Computed values

Formula & Case & Theory & Remark & Result \\
\hline
amorphous Si2N2O surface model with NH2, OH and NH groups at respective areal densities of 1.7, 3.4 and 3.4 nm⁻² & bis(cyclopentadienyl)ruthenium adsorbed, supercell area of 1.18 nm² & r²SCAN+rVV10 & one patch of a glass that a learned potential made; the slab has a lower form & d(Ru_ads–H_surf), shortest 2.84 Å; Bader net charge of the adsorbate 0.04 e \\
native cobalt oxide, modelled as wurtzite CoO(0001) with 5.7 bridging OH/nm² & (1-ethyl-1,4-cyclohexadiene)(ethylbenzene)ruthenium adsorbed, supercell area of 1.40 nm² & r²SCAN+rVV10 & crowded by its periodic images & d(Ru_ads–H_surf), shortest 2.71 Å; maximum Ru-C bond elongation upon adsorption 5 %; Bader net charge of the adsorbate 0.01 e \\
O-covered TiN(111) (1 ML O in the sites the next N layer would occupy), 1/3 of the O carrying H & (benzene)(1,3-cyclohexadiene)ruthenium adsorbed, supercell area of 0.93 nm² & r²SCAN+rVV10 & - & d(Ru_ads–H_surf), shortest 2.71 Å; Bader net charge of the adsorbate 0.04 e \\
dried a-SiO2 with strained, exposed Si sites and 1.4 free OH/nm² & bis(cyclopentadienyl)ruthenium adsorbed, supercell area of 1.45 nm² & r²SCAN+rVV10 & one patch of a glass that a learned potential made; the slab has a lower form & d(Ru_ads–H_surf), shortest 2.56 Å; Bader net charge of the adsorbate 0.08 e \\